{"formula": "Al–N bond cleavage in AlCl2(H2O)-NH2 (a cluster model of AlN) by H3PO4 in aqueous solution", "case": "3 further explicit waters, etchant at 1 mol/L, a path on which the metal first binds the new group", "xc": "B3LYP-D4/C-PCM", "remark": "this method missed its lab check; the metal has fewer neighbors than in many solids, so may react far more easily than its film; the metal may hold too few waters; ωB97M-V's barriers on metals are below measured ones", "Gibbs energy rise at 25 °C (between the two points that set ωB97M-V's barrier) [kJ/mol]": 62.0}
{"formula": "additional B atom in a-Ti60Ni40", "case": "in one cell, at the most stable site, with nearby atoms Ni 2.12, Ni 2.17, Ti 2.32, Ti 2.39, Ti 2.44, Ti 2.45, Ti 2.53, Ti 2.56, Ti 2.59 Å away", "xc": "r²SCAN", "remark": "a most stable site has a host atom moved to another place, and a lower one may have been missed; a learned potential made the glass", "vibrational frequency of B in the fixed host (lowest of three modes) [cm⁻¹]": 338, "vibrational frequency of B in the fixed host (middle of three modes) [cm⁻¹]": 465, "vibrational frequency of B in the fixed host (highest of three modes) [cm⁻¹]": 477}
{"formula": "SiO2(101) (α-cristobalite, 4.9 single silanols/nm²)", "case": "band of the symmetric Hf-N stretch of N bonded to two C and Hf (mixed with the rock of CH3 bonded to N; symmetric N-C stretch of CH3 bonded to N; one mode per cell) at the reacting site after the step Mg-O-H* + Hf(NMe2)4 → Mg-O-Hf(NMe2)3* + HNMe2 (earlier: MgCp2 binds at O-H and loses Cp as CpH, then H2O replaces the grafted group's Cp with OH, releasing CpH), 1.6 nm² cell", "xc": "rev-vdW-DF2", "remark": "the product may have lower forms", "mean length of the stretching bonds [Å]": 2.047}
{"formula": "reaction Hf(NH2)CpCl2* → Hf(HCl)Cp(NH)Cl* on Hf/N-terminated HfN(100)", "xc": "r2SCAN+rVV10//rev-vdW-DF2", "remark": "the same calculation in rev-vdW-DF2 missed its lab check; probably too high; no saddle, and the path may rise further", "energy of the proposed path's top above the adsorbed reactant [eV]": 2.85}
{"formula": "InMe3 adsorbed on amorphous Si3N4 with 4.3 F and 4.3 NH per nm²", "case": "coverage 0.86 per nm², intact", "xc": "r2SCAN+rVV10", "remark": "one small patch, and a learned potential made the glass; the surface is metastable, as it has a lower form", "deformation energy of the surface [eV]": 0.05, "deformation energy of the adsorbate [eV]": 0.13, "interaction energy of the deformed adsorbate and surface [eV]": -1.02, "nonlocal dispersion term of the adsorption energy [eV]": -0.39}
{"formula": "H_i near the Si3N4/GaN interface, both polar faces of GaN", "case": "4.7 Å into the amorphous Si3N4 from interface 2, the N face, (000-1), of GaN against Si3N4, bonded to 1 N at charge +1, bonded to 1 Si at charge -1, Fermi level at the VBM of GaN, against H2 molecules", "xc": "HISS", "remark": "one site in one model; not checked against measurements", "formation energy (charge +1) [eV]": -3.47, "formation energy (charge -1) [eV]": 3.60}
{"formula": "reduced-density amorphous InGaZnO4 (ρ = 5.53 g cm⁻³)", "case": "O atom (bonded to 1 Ga and 2 Zn; 2.27 Å from the defect) at an O vacancy with one H 4.3 Å away (charge +1; as H on metal; the missing O was bonded to 3 Ga and 1 Zn; the metals nearest to the vacant site are Ga at 2.1 Å, Zn at 2.2 Å, Ga at 2.4 Å, Ga at 2.5 Å and Ga at 3.1 Å)", "xc": "r²SCAN", "remark": "such values missed their lab check; a learned potential made the glass; the structure isn't a minimum in HSE06", "quadrupole coupling C_Q of ¹⁷O [MHz]": 4.67, "field-gradient asymmetry η": 0.29}
{"formula": "a free-standing (111) film of 6 cation layers cut from polar orthorhombic (Pca21) ZrO2", "case": "polar axis c, with 1 × (OH⁻ added on the positive face and H⁺ added on the negative face), doped with 1 Sr for Zr and 1 O vacancy per 46 Å² cell, dopants in the middle layers", "xc": "r2SCAN+rVV10", "remark": "not checked against measurements; the doped film is only metastable", "mean change on doping in the bond vectors of cation layer 1 (counted from the polarization's positive face) [Å]": 0.02, "mean change on doping in the bond vectors of cation layer 2 (counted from the polarization's positive face) [Å]": 0.04, "mean change on doping in the bond vectors of cation layer 3 (counted from the polarization's positive face) [Å]": 0.15, "mean change on doping in the bond vectors of cation layer 4 (counted from the polarization's positive face) [Å]": 0.63, "mean change on doping in the bond vectors of cation layer 5 (counted from the polarization's positive face) [Å]": 0.29, "mean change on doping in the bond vectors of cation layer 6 (counted from the polarization's positive face) [Å]": 0.07}
{"formula": "MoO2Br2 adsorbed on Si-terminated Mo3Si(110) precovered with 7.4 Cl per nm²", "case": "1.35 nm² cell", "xc": "optB88-vdW//rev-vdW-DF2", "remark": "the same calculation in rev-vdW-DF2 missed its lab check on clean surfaces; the layer rearranges into a higher form than its reference, and a lower one may exist; it may split as it lands; it binds differently on the clean surface", "change in adsorption energy from the clean surface (positive if weaker) [eV]": 1.88}
{"formula": "amorphous-phase GeSe2", "case": "one HCl molecule, at one cell's lowest site, centred 1.82 Å from the nearest atom of the undisturbed glass, closest contact H to Se 2.30 Å, at rest", "xc": "r2SCAN+rVV10", "remark": "a learned potential made the glass; counted from a lower form of the glass", "Bader charge of the molecule [e]": -0.08, "bond length in the molecule [Å]": 1.316, "largest displacement of an atom of the glass [Å]": 2.10, "strain energy of the glass [eV]": 0.03}
{"formula": "Ti(C6H6)2* → Ti(C6H6)* + C6H6* on C54-TiSi2(111) (Si-terminated) with 8.8 Cl/nm² preadsorbed", "case": "1.82 nm² cell", "xc": "harmonic transition-state theory on optB88-vdW//rev-vdW-DF2", "remark": "the same calculation in rev-vdW-DF2 missed its lab check on clean surfaces' barriers; the surface itself rearranges; an adsorbed state may be short-lived; the layer has a lower arrangement that the search missed; the barrier may be far too high, as the path may not begin at the reactant's lowest pose; the layer rearranges into a higher form than its reference, and a lower one may exist; may include a further rebuilding of the surface; DFT didn't follow the whole path; may be too fast, as any rise to the separated fragments isn't counted", "log10 of the forward rate constant in s⁻¹ (200 °C)": 10.5, "log10 of the forward rate constant in s⁻¹ (300 °C)": 10.9, "log10 of the forward rate constant in s⁻¹ (400 °C)": 11.1}
{"formula": "reactant complex of the gas-phase abstraction Ir(EtCp)(CO)2 + CH3 → Ir(cyclo[C(CH2CH2)CHCHCHCH])(CO)2 + CH4", "case": "doublet", "xc": "ωB97X-D3(BJ)", "entropy at 298 K and 1 bar relative to the separated reactants [J/(mol K)]": -103.2, "total Hirshfeld charge on the first reactant's atoms [e]": 0.01, "net spin population on the first reactant's atoms": 0.02}
{"formula": "single Cu adatom on monolayer WS2", "xc": "transition-state theory on rev-vdW-DF2 with r2SCAN+rVV10's prefactor", "remark": "the same calculation in r2SCAN+rVV10 missed its lab check on barriers; only a scale, as the barrier is under 3 kT", "rate per path of hopping in the easiest direction (400 °C) [s⁻¹]": 2.9e+11}
{"formula": "Cl elimination from adsorbed IrCl3 to adsorbed IrCl2 on Si-terminated IrSi(011) (lattice axes b < a < c) carrying 8.3 I/nm²", "case": "1.57 nm² cell", "xc": "r2SCAN+rVV10//rev-vdW-DF2", "remark": "the same calculation in rev-vdW-DF2 missed its lab check on clean surfaces' barriers; the layer rearranges into a higher form than its reference, and a lower one may exist; it may split as it lands; only an estimate, as no saddle converged", "activation barrier from the adsorbed reactant [eV]": 0.29}
{"formula": "Br-passivated 2×1 Si(100) surface with each dimer atom capped by a single Br", "case": "one impact of a neutral 25 eV Kr atom, incident along the normal, on a line that passes 0.93 Å from Br 2.1 Å above the top and 0.70 Å from Si at the top, slab at 0 K, depths below the host's highest atom, negative above it", "xc": "r2SCAN molecular dynamics", "remark": "one trajectory, not a mean", "distance from the projectile to its nearest atom (at 69.5 fs) [Å]": 2.78, "distance from the projectile to its nearest atom (at 106.9 fs) [Å]": 2.48, "distance from the projectile to its nearest atom (at 190.9 fs) [Å]": 3.11, "distance from the projectile to its nearest atom (at 307.9 fs) [Å]": 3.18, "distance from the projectile to its nearest atom (at 373.9 fs) [Å]": 4.15}
{"formula": "monoclinic HfO2", "sg": "P21/c, monoclinic", "case": "(Sc_Hf + Cu_i) complex, net spin 1 μB at charge +1 and 0 μB at charge 0", "xc": "r²SCAN", "remark": "the host also self-traps holes; from an extrapolated curve; such barriers missed their lab check, and real ones can be far lower", "classical capture barrier from the configuration-coordinate curves (hole capture at charge 0) [eV]": 0.08}